Computed values

## isolated system of one neutral carbon atom and one neutral xenon atom, lowest electronic state found, relative to the separated-atom limit
scalar-relativistic Hartree-Fock results
remark: not checked against measurements
interaction potential at an internuclear distance of 0.45 Å: 952.0 eV
interaction potential at an internuclear distance of 0.5 Å: 715.0 eV
interaction potential at an internuclear distance of 0.6 Å: 417.2 eV
interaction potential at an internuclear distance of 0.7 Å: 256.6 eV
interaction potential at an internuclear distance of 0.8 Å: 167.0 eV
interaction potential at an internuclear distance of 0.9 Å: 112.3 eV

## aqueous-phase reaction of H2O with Ge(GeH3)2(OH)-GeH3 (Ge cluster model) that breaks the Ge-Ge bond, pure water, 3 explicit water molecules added, direct reaction, no adduct formed
PBE0-D3(BJ)/SMD//B3LYP-D4 results
remark: this method missed its lab check; rough, as its top isn't a saddle; ωB97M-V's barriers for Ge and SiGe are far above those from measured etch rates
activation free energy at 25 °C (largest rise from the reactants or any earlier minimum): 145.5 kJ mol⁻¹
log10 of the Eyring rate constant per bond (s⁻¹) in pure water at 25 °C: -12.7

## α-PbO2-type TiO2 with 1 Zn for Ti and 1 O vacancy in 16 formula units, lowest arrangement found, stress-free, space group P1
HSE06 on r2SCAN+rVV10 geometries results
remark: not checked against measurements; the α-PbO2-type cell's phonons weren't tested
calculated bandgap: 4.18 eV

## hafnium silicon selenide (HfSiSe) (P4/nmm), crystal structure from r2SCAN
r2SCAN + Boltzmann transport with a constant mean free path results
remark: this method missed its lab check; so anisotropic that a polycrystal's value can lie far from the mean
ordinary low-field Hall coefficient R_H for B ∥ a at 295 K (negative for electrons): -28.4 ×10⁻¹⁰ m³/C
weak-field ordinary Hall constant at 295 K for a c-axis field (positive if hole-like): 1.58 ×10⁻¹⁰ m³/C
orientation-averaged normal Hall coefficient at 295 K (low field, negative for n-type conduction): -18.4 ×10⁻¹⁰ m³/C

## e + IrH(PF3)3 → H + Ir(PF3)3+ + 2e (dissociative ionization, gas phase)
B2GP-PLYP-D3(BJ)//ωB97X-D3(BJ) results
remark: not checked against measurements
thermodynamic energy threshold E_thr at 0 K: 10.93 eV

## amorphous In-Ga-Zn-O (In:Ga:Zn = 3:1:2), O atom (bonded to 3 In and 1 Zn; 2.75 Å from the defect) at interstitial H (charge +1; as a hydroxyl; nearest metals Zn at 2.5 Å, Ga at 2.5 Å, In at 2.6 Å, In at 2.8 Å and In at 2.9 Å)
DFT-r2SCAN results
remark: such values missed their lab check; a learned potential made the glass
¹⁷O NMR quadrupolar coupling parameter C_Q: 3.57 MHz
η_Q: 0.30

## the reaction CH3C(C)C(CH2)CH3* + O* → CH3C(C)C(CH)CH3* + OH* on Ru(0001)
optB88-vdW//rev-vdW-DF2 results
remark: the same calculation in rev-vdW-DF2 missed its lab check
energy barrier measured from the isolated adsorbed reactants: 1.53 eV

## Al2O3 (amorphous) on WSe2 (monolayer), model's 29 Al atoms bonded to four O in the amorphous Al2O3 in a stack
PBEsol on HSE06+D3(BJ) geometries results
remark: atoms' shifts narrowly missed their lab check; one small model of the interface; the frozen core made Al's shifts 12% off in test molecules
average Al 2p binding-energy shift in the initial-state approximation, referenced to the mean of the aluminum atoms inside the amorphous Al2O3: -0.08 eV
lowest value of the initial-state Al 2p core-level shift (CLS) with the mean line inside the a-Al2O3 layer taken as zero: -1.10 eV
maximum initial-state Al 2p binding energy minus the corresponding average inside the amorphous Al2O3: 0.65 eV

## cation–anion co-doped tetragonal Hf0.5Zr0.5O2 (P42/nmc) with Gd on 3.12% of cation sites and F on 1.56% of anion sites, zero stress, one Zr16Hf15GdO63F special quasirandom structure (SQS)
r2SCAN+rVV10 results
mean Born dynamical charge of Gd: 4.05 e
mean Born dynamical charge of Hf: 5.30 e
mean Born dynamical charge of Zr: 5.39 e
mean Born dynamical charge of O: -2.67 e
mean Born dynamical charge of F: -1.64 e

## amorphous InGaZnO4 cooled from the melt at 270 K/ps, Zn atom (bonded to 4 O; 2.81 Å from the defect) at an O vacancy holding one H (charge -1; as H on metal; the missing O was bonded to 2 In and 2 Zn; nearest metals Zn at 1.9 Å, In at 2.0 Å, In at 2.5 Å, Zn at 2.8 Å and In at 3.5 Å)
DFT-r2SCAN results
remark: not checked against measurements; a learned potential made the glass; metals trap two of the electrons, and in HSE06 such forms are almost never as stable as charge +1; includes a lasting rearrangement of the glass; without the cell's charged background, about 0.2 eV higher per unit of positive charge; with the core hole its sign may differ
initial-state Zn 1s core-level shift (CLS) from the mean Zn binding energy in the defect-free film: -0.35 eV
Zn 1s binding energy shift without final-state effects, relative to the same atom in the absence of the defect: 0.08 eV

## Si0.5Ge0.5(100)-(2×1), with one H on each dimer atom, reacted benzaldehyde (turned into C7H7O (with H from the slab, on Si)), coverage 0.82 per nm²
r2SCAN on r2SCAN+rVV10 geometries results
remark: one random arrangement of the alloy; other products may be lower
adsorption-induced vacuum level shift ΔE_vac (relative to the surface without adsorbate): -0.22 eV

## lone Cu adatom at a step of Mo(110) whose edge runs along a close-packed row
transition-state theory on r2SCAN+rVV10 results
remark: this method missed its lab check on barriers; the slab's magnetism may be an artefact
terrace hopping rate per path at 25 °C: 4.6e+07 s⁻¹
terrace hopping rate per path at 100 °C: 3.5e+08 s⁻¹
terrace hopping rate per path at 250 °C: 3.4e+09 s⁻¹
terrace hopping rate per path at 400 °C: 1.2e+10 s⁻¹

## a-Ta2O5 slab with 4.7 surface OH per nm², reaction O-H* + MoCl5 → O-MoCl4* + HCl at a full inhibitor layer of butanethiol (bound by BuSH + OH* → C4H9S* + H2O; 3.1 per nm²), lateral cell area 1.27 nm², under 10 Pa of gas
transition-state theory on optB88-vdW//r2SCAN+rVV10 results
remark: not checked against measurements; from a constrained structure, not a true saddle; one patch of a glass that a learned potential made; the reference layer relaxed to a lower form; the slab has a lower form; with estimated vibrations
common logarithm of the forward reaction rate coefficient (per second, from the adsorbed state) at 400 °C: 3.3

## Ge(111), with one H on each top Ge atom, etch step (*Ge)SiI3 + I2(g) → *GeI + SiI4(g) (I2 breaking the last Si-Ge back bond), 1.25 nm² cell
HSE06-D3(BJ)//r2SCAN+rVV10 with a ωB97M-V cluster correction results
remark: r2SCAN+rVV10 missed its lab check on barriers; a lower path may exist
activation energy E_a with respect to the adsorbed reactant state: 2.15 eV
E_TS (relative to separated reactants): 1.57 eV
ΔE‡_rev (adsorbed products → TS): 3.32 eV
max(E_later − E_earlier) over all pairs of states on the reaction pathway, desorption included: 2.15 eV

## amorphous In-Ga-Zn-O (In:Ga:Zn = 1:3:6), O atom (bonded to 1 In and 2 Ga; 3.48 Å from the defect) at an O vacancy (charge 0; the missing O was bonded to 2 In, 1 Ga and 1 Zn; nearest metals Zn at 1.8 Å, In at 1.8 Å, Ga at 2.3 Å, In at 2.6 Å and Zn at 3.3 Å)
DFT-r2SCAN results
remark: not checked against measurements; a learned potential made the glass; it may ionize in a larger cell; with the core hole its sign may differ
initial-state O 1s core-level shift (CLS) from the mean O binding energy in the defect-free film: -0.01 eV
O 1s binding energy shift without final-state effects, relative to the same atom in the absence of the defect: 0.01 eV

## amorphous In-Ga-Zn-O (In:Ga:Zn = 3:1:1), H atom (neighbours In at 1.74 Å (which has 5 O), In at 2.14 Å (4 O); nearest O at 2.62 and 2.71 Å) at interstitial H (charge -1; as H on metal; nearest metals In at 1.7 Å, In at 2.1 Å, In at 3.1 Å, In at 3.5 Å and Ga at 4.0 Å)
HSE06 on r2SCAN geometries results
remark: such values missed their lab check, which had only other elements; a learned potential made the glass; usually not the lowest form at this charge; includes a lasting rearrangement of the glass
²H C_Q: 0.070 MHz
η_Q: 0.20